Compound  System  Method  Remark  Result
AlCl3 adsorbed on bare C54-TiSi2(001)  coverage 0.64 per nm², intact  r2SCAN+rVV10  the thin slab distorts; the surface is metastable, as it has a lower form; at best metastable, as a reacted form is lower in r2SCAN+rVV10; a bond of the surface opens  d<sub>min</sub>(Al_ads-Ti_surf) 2.88 Å; d<sub>min</sub>(Al_ads-Si_surf) 2.56 Å; d<sub>min</sub>(Cl_ads-Ti_surf) 2.47 Å; largest Δr(Al–Cl) upon adsorption 0.265 Å
Te-substituted anatase TiO<sub>2</sub> (2 Te on Ti sites per 8 formula units)  single SQS, zero stress, space group P-1  DFT (PBEsol)  not checked against measurements  minimum Γ-point optical phonon wavenumber (24-atom cell, without LO/TO splitting) 56 1/cm; highest optical phonon frequency at q = 0 (24-atom cell, no non-analytical correction) 828 1/cm
aqueous cleavage of the Al-O bond of [Al(OH)(H2O)4-OH2]²⁺ by water  model with 3 extra explicit waters, water-for-water substitution in pure water  PBE0-D3(BJ)/SMD//B3LYP-D4  this method missed its lab check; continuum solvation is poor at so high a charge; ωB97M-V's barriers on metals are below measured ones  Gibbs free energy barrier at 25 °C (largest rise from the reactants or any preceding minimum) 32.1 kJ mol⁻¹; log10 of the per-bond transition state theory rate in s⁻¹ at 25 °C in pure H2O 7.2
OH-terminated amorphous Al<sub>2</sub>O<sub>3</sub> (7.2 OH nm⁻²)  reaction WF6 → WF5* + F* at a full inhibitor layer of aniline (bound by aniline + OH* → C6H6N* + H2O; 4.5 per nm²), less one molecule per cell,, slab cell with a surface area of 1.11 nm²  optB88-vdW//r2SCAN+rVV10  not checked against measurements; an unconfirmed saddle; one patch of a glass that a learned potential made; the slab has a lower form  E<sub>TS</sub> relative to the separated reactants 0.93 eV; energy barrier with respect to the adsorbed state 1.75 eV; inhibitor-induced shift in transition-state energy (inhibited minus uninhibited surface, each at its best site) 2.22 eV
P21/c monoclinic phase of ZrO<sub>2</sub> with Ga dopants at 6.25% of cation sites and charge-neutralizing O vacancies at 1.56% of sites  fully relaxed, single Zr<sub>30</sub>Ga<sub>2</sub>O<sub>63</sub> SQS  DFT-LDA  -  ε<sub>r</sub>^S (static, mean) 19.3; minimum principal value of the static relative permittivity tensor at fixed strain 16.2; intermediate principal value of the clamped static dielectric tensor 20.1; largest eigenvalue of the static dielectric tensor at fixed strain 21.7
isolated slab with 6 metal-atom layers built from bulk ferroelectric Pca21 HfO<sub>2</sub> in the (100) orientation  uncapped clean surfaces, c-axis polar  r2SCAN on r2SCAN+rVV10 geometries  not checked against measurements  surface energy per unit area (mean of both faces) 1.70 J/m^2; E − E(bulk monoclinic P21/c) 508.9 meV per cation; bulk energy difference ΔE, parent phase minus monoclinic (P21/c) phase 61.7 meV per cation; absolute vacuum-level difference between the two surfaces 0.00 eV
near-interface Si dangling bond with three Si back-bonds at HfO<sub>2</sub>/Si(001)  0.6 Å into the Si from interface 1, the upper (001) face of Si against HfO2, total charge 0, reaction: Si• + H2 → Si-H + H  RPBE + transition-state theory with a kT/h prefactor  one path at one site in one model; the released atom ends up bonded, not free; the same calculation in HSE06 missed its lab check  decadic logarithm of the forward rate constant in 1/s, corrected for zero-point energy, at 125 °C 1.9; decadic logarithm of the forward rate constant in 1/s, corrected for zero-point energy, at 400 °C 6.6; log10(k<sub>reverse</sub> [s⁻¹]) at 125 °C, incl. ZPE 5.1; log10(k<sub>reverse</sub> [s⁻¹]) at 400 °C, incl. ZPE 8.5
B_Mo defect 5.0 Å beneath the Si-terminated surface of tetragonal MoSi<sub>2</sub>(112)  optimized geometry has B off its nominal site  BEEF-vdW on rescaled rev-vdW-DF2 geometries  the same calculation in rev-vdW-DF2 missed its lab check on pure metals; metastable, as the impurity lies lower away from the site  formation energy of substitutional B at the Mo site relative to BH<sub>3</sub>(g) − 3/2 H<sub>2</sub>(g) and Mo(s) 4.34 eV
Ge-O bond breaking by HCl(aq) in a cluster model of germanium (GeH<sub>2</sub>(GeH<sub>3</sub>)-OH)  3 more waters included explicitly, 1 mol dm⁻³ etchant with its components already associated, proceeds associatively  B3LYP-D4/C-PCM  this method missed its lab check  free energy difference at 25 °C between the two points that fix the ωB97M-V barrier (upper minus lower) 25.4 kJ mol⁻¹
gaseous Rh(iPr-amd)  name: (N,N'-diisopropylacetamidinato)rhodium  ωB97X-D3(BJ)  a ground state's spin is unsure  Rh partial atomic charge (Hirshfeld) 0.13 e; Hirshfeld charge on the N,N'-diisopropylacetamidinato ligand -0.13 e
the aqueous cleavage of the Si-O bond of Si(OH)2-O in the ring Si(OH)2O(Si(OH)2O) (a cluster model of strained SiO2) by HF with H3O⁺  3 further explicit waters, etchant at 1 mol/L, its parts already together, associative path  ωB97M-V/SMD//B3LYP-D4  this method missed its lab check  ΔE<sub>el</sub>(separated reactants → reactant complex) -47.4 kJ mol⁻¹; electronic energy of the first transition state (Si–F bond formation with 2 hydrogen transfers) with respect to the isolated reactants -37.5 kJ mol⁻¹; ΔE<sub>el</sub> (separated reactants → INT1 adduct) -81.8 kJ mol⁻¹; ΔE<sub>elec</sub> of INT2 (adduct) vs. separated reactants -74.7 kJ mol⁻¹; electronic energy of the post-reactive complex measured from the reactants at infinite separation -167.5 kJ mol⁻¹
wurtzite Al<sub>0.75</sub>Sc<sub>0.25</sub>N doped with 8.33% Y on the cation sites  (0001) thin film under -3% biaxial strain, one quasirandom Al<sub>32</sub>Sc<sub>12</sub>Y<sub>4</sub>N<sub>48</sub> supercell  DFT-LDA  the same calculation in HSE06 missed its lab check  theoretical electronic band gap (counting any defect levels) 3.26 eV
substitutional Au on the Ru site in amorphous Ru<sub>37</sub>Ta<sub>37</sub>N<sub>26</sub>  averaged over the different sites  PBEsol on r2SCAN geometries  not checked against measurements; a learned potential made the glass; only 2 sites gave a value  substitutional formation energy referenced to bulk Au and bulk Ru 0.52 eV
gas-phase dissociation GaH2(NHtBu) → GaH(NHtBu) + H  -  B2GP-PLYP-D3(BJ)//ωB97X-D3(BJ)  not checked against measurements  energy required to break the bond at T = 0 K 3.39 eV
methylated amorphous SiO<sub>2</sub> with 2.8 × 10¹⁴ Si-CH<sub>3</sub>/cm² and 1.4 × 10¹⁴ OH/cm² (SiOCH model)  reaction O-H* + SiH3Cl → O-SiH3* + HCl, 1.45 nm² slab cell, gas phase at 10 Pa  transition-state theory on ωB97M-V//r2SCAN+rVV10  r2SCAN+rVV10 missed its lab check on sticking probabilities; one patch of a glass that a learned potential made; the slab may have a lower form  log10 of the net rate per site in s⁻¹ at 150 °C, ignoring competing reactions -7.5; log10 of the net rate per site in s⁻¹ at 250 °C, ignoring competing reactions -5.9; log10 of the net rate per site in s⁻¹ at 350 °C, ignoring competing reactions -4.9; log10 of the net rate per site in s⁻¹ at 450 °C, ignoring competing reactions -4.1
SiMe3(OMe) adsorbed on Si(100)-(2×1), with one OH and one H on each dimer, and every OH on the same side of the row  molecular adsorption, coverage 0.85 nm⁻²  HSE06-D3//r2SCAN+rVV10  not checked against measurements  energy of adsorption, negative when adsorption is favorable -0.75 eV